Calculated properties

* La0.5Bi0.5Ga0.75In0.25O3/AgTaO3 heterostructure on LSAT(001): a dielectric-dependent hybrid + spin-orbit coupling hole barrier from the first layer into the second -0.103 eV, calculated first layer's gap 3.984 eV, calculated second layer's gap 3.065 eV
* Ge/Ga0.25Al0.75As heterostructure on GaAs0.5P0.5(110): HSE06 + spin-orbit coupling hole barrier from the first layer into the second 1.109 eV, calculated first layer's gap 0.556 eV, calculated second layer's gap 1.666 eV
* Ba0.5Sr0.5HfO3/LaYO3 on Ba0.5Sr0.5HfO3(001): a dielectric-dependent hybrid + spin-orbit coupling hole barrier from the first layer into the second -0.337 eV, calculated first layer's gap 6.000 eV, calculated second layer's gap 6.856 eV
* SrSnO3/Ba0.5Sr0.5ZrO3 on Ba0.5Sr0.5ZrO3(001): a dielectric-dependent hybrid + spin-orbit coupling hole barrier from the first layer into the second -0.134 eV, calculated first layer's gap 3.814 eV, calculated second layer's gap 5.496 eV
* Sr0.5Ba0.5HfO3/LaY0.5Al0.5O3 heterostructure on Sr0.5Ba0.5HfO3(001): a dielectric-dependent hybrid + spin-orbit coupling hole barrier from the first layer into the second -0.486 eV, calculated first layer's gap 6.000 eV, calculated second layer's gap 6.495 eV
* KTa0.5Nb0.5O3/LaScO3 on KNb0.75Sb0.25O3(001): a dielectric-dependent hybrid + spin-orbit coupling hole barrier from the first layer into the second -0.036 eV, calculated first layer's gap 3.301 eV, calculated second layer's gap 6.201 eV
* Sr0.5Pb0.5SnO3/BaHf0.25Ge0.75O3 on KTaO3(001): a dielectric-dependent hybrid + spin-orbit coupling hole barrier from the first layer into the second 0.651 eV, calculated first layer's gap 3.373 eV, calculated second layer's gap 3.569 eV
* GaAs/MgSe0.0625S0.9375 heterostructure on GaAs(110): HSE06 + spin-orbit coupling hole barrier from the first layer into the second 2.527 eV, calculated first layer's gap 1.304 eV, calculated second layer's gap 4.340 eV
* Zn0.3125Cd0.6875S/Ge on Ge(110): HSE06 + spin-orbit coupling hole barrier from the first layer into the second -1.965 eV, calculated first layer's gap 2.363 eV, calculated second layer's gap 0.716 eV
* AgNbO3/SrTi0.5Sn0.5O3 heterostructure on AgNbO3(001): a dielectric-dependent hybrid + spin-orbit coupling hole barrier from the first layer into the second 1.103 eV, calculated first layer's gap 2.263 eV, calculated second layer's gap 5.260 eV
* Mg0.1875Cd0.0625Zn0.75O/ZnO on GaN(0001): HSE06 + spin-orbit coupling (remark: this method failed a lab check: barrier for holes) hole barrier from the first layer into the second -0.166 eV
* LaScO3/PbSn0.75Zr0.25O3 heterostructure on LaScO3(001): a dielectric-dependent hybrid + spin-orbit coupling hole barrier from the first layer into the second -0.458 eV, calculated first layer's gap 6.168 eV, calculated second layer's gap 3.424 eV
* BaTiO3/KTaO3 heterostructure on BaTiO3(001): a dielectric-dependent hybrid + spin-orbit coupling hole barrier from the first layer into the second 0.413 eV, calculated first layer's gap 3.187 eV, calculated second layer's gap 3.768 eV
* AlSb0.25As0.75/Ge0.875Si0.125 heterostructure on GaAs(110): HSE06 + spin-orbit coupling hole barrier from the first layer into the second -0.671 eV, calculated first layer's gap 1.263 eV, calculated second layer's gap 0.764 eV
* CdTe0.4375S0.5625/Ga0.625Al0.375Sb heterostructure on GaSb(110): HSE06 + spin-orbit coupling hole barrier from the first layer into the second -1.083 eV, calculated first layer's gap 1.317 eV, calculated second layer's gap 1.047 eV
* Zn0.5Mg0.5Se0.5Te0.5/InP heterostructure on InP(110): HSE06 + spin-orbit coupling hole barrier from the first layer into the second -0.221 eV, calculated first layer's gap 2.349 eV, calculated second layer's gap 1.384 eV
* Zn0.875Mg0.125Se/Ge on Ge(110): HSE06 + spin-orbit coupling hole barrier from the first layer into the second -1.652 eV, calculated first layer's gap 2.425 eV, calculated second layer's gap 0.716 eV
* β-Ga1.25Al0.75O3/β-Al1.5In0.25Ga0.25O3 heterostructure on β-Ga2O3(001): a dielectric-dependent hybrid + spin-orbit coupling (remark: this method failed a lab check: barrier for holes) hole barrier from the first layer into the second 0.256 eV
* AgNbO3/Ca0.5Ba0.5SnO3 heterostructure on Ca0.5Ba0.5SnO3(001): a dielectric-dependent hybrid + spin-orbit coupling hole barrier from the first layer into the second 1.266 eV, calculated first layer's gap 2.204 eV, calculated second layer's gap 4.005 eV
* Al0.3125Ga0.6875N/Al0.5Ga0.5N on GaN(0001): HSE06 + spin-orbit coupling (remark: this method failed a lab check: barrier for holes) hole barrier from the first layer into the second 0.093 eV
* BaTiO3/YInO3 heterostructure on SrTiO3(001): a dielectric-dependent hybrid + spin-orbit coupling hole barrier from the first layer into the second -0.073 eV, calculated first layer's gap 3.203 eV, calculated second layer's gap 4.898 eV
* BaTiO3/BaSnO3 on Sr0.5Pb0.5Zr0.5Hf0.5O3(001): a dielectric-dependent hybrid + spin-orbit coupling hole barrier from the first layer into the second 0.869 eV, calculated first layer's gap 3.008 eV, calculated second layer's gap 3.133 eV
* BiSc0.75Ga0.25O3/Pb0.5Sr0.5TiO3 heterostructure on BiSc0.75Ga0.25O3(001): a dielectric-dependent hybrid + spin-orbit coupling hole barrier from the first layer into the second -0.027 eV, calculated first layer's gap 3.355 eV, calculated second layer's gap 2.618 eV
* PbTi0.25Hf0.75O3/Ba0.5Ca0.5Hf0.25Sn0.75O3 heterostructure on PbTi0.25Hf0.75O3(001): a dielectric-dependent hybrid + spin-orbit coupling hole barrier from the first layer into the second 1.508 eV, calculated first layer's gap 3.374 eV, calculated second layer's gap 5.031 eV
* SrHfO3/Pb0.5Ba0.5SnO3 heterostructure on LaInO3(001): a dielectric-dependent hybrid + spin-orbit coupling hole barrier from the first layer into the second -0.307 eV, calculated first layer's gap 6.386 eV, calculated second layer's gap 2.972 eV
* AgSbO3/PbTiO3 heterostructure on AgSbO3(001): a dielectric-dependent hybrid + spin-orbit coupling hole barrier from the first layer into the second -0.576 eV, calculated first layer's gap 1.001 eV, calculated second layer's gap 2.404 eV
* Zn0.5Mg0.5S0.125Se0.875/Al0.9375In0.0625As heterostructure on GaAs(110): HSE06 + spin-orbit coupling hole barrier from the first layer into the second -1.020 eV, calculated first layer's gap 2.947 eV, calculated second layer's gap 1.897 eV
* SrGeO3/K0.5Na0.5Ta0.25Nb0.75O3 heterostructure on SrTiO3(001): a dielectric-dependent hybrid + spin-orbit coupling hole barrier from the first layer into the second 0.202 eV, calculated first layer's gap 2.206 eV, calculated second layer's gap 3.276 eV
* β-Ga0.75Al1.25O3/β-Ga0.5Al1.5O3 heterostructure on β-Ga0.75Al1.25O3(010): a dielectric-dependent hybrid + spin-orbit coupling (remark: this method failed a lab check: barrier for holes) hole barrier from the first layer into the second 0.078 eV
* GaN/Ga0.625Al0.375N heterostructure on GaN(0001): HSE06 + spin-orbit coupling (remark: this method failed a lab check: barrier for holes) hole barrier from the first layer into the second 0.242 eV
* MgS/Al0.625Ga0.375As on Ge(110): HSE06 + spin-orbit coupling hole barrier from the first layer into the second -2.459 eV, calculated first layer's gap 4.534 eV, calculated second layer's gap 1.950 eV
* Al0.875In0.125N/GaN heterostructure on GaN(10−10): HSE06 + spin-orbit coupling (remark: this method failed a lab check: barrier for holes) hole barrier from the first layer into the second -0.403 eV